DFT results

[HSE06+D3] IrB (space group No. 216): static dielectric constant = 46.6
[DFT (r2SCAN)] (110) MnAg3 surface (space group No. 129): surface formation energy = 1.16 J m⁻²
[hybrid DFT (HSE06)] CsPuO4 (space group No. 14): calculated Eg^dir = 3.24 eV, calculated band gap with SOC = 2.40 eV
[G0W0 from r2SCAN] In2BrCl2 (space group P4/mmm): quasiparticle band narrowing at the Fermi energy (G₀W₀ on top of r²SCAN) = -13 %, r2SCAN+G0W0 occupied QP bandwidth = 8.63 eV, quasiparticle residue ZF at the Fermi surface in G₀W₀ starting from r2SCAN = 0.66
[DFT-PBEsol] CaYSi4 (space group No. 191): ρ_calc = 3.50 g/cm³, energy relative to the most stable decomposition products = 69 meV/atom, N(EF) = 0.46 per eV per atom
[HSE06, on the structure from r2SCAN+U] CoSnTa2O8 (space group No. 65): high-frequency dielectric constant ε∞ = 4.47
[r2SCAN+rVV10] AgIn2SbTe2 (space group I-4m2): modulus of rigidity = 16 GPa, elastic modulus = 43 GPa
[r2SCAN+rVV10] TaNb3S8 (space group P-6m2), (0001) surface: surface formation energy = 0.19 J m⁻²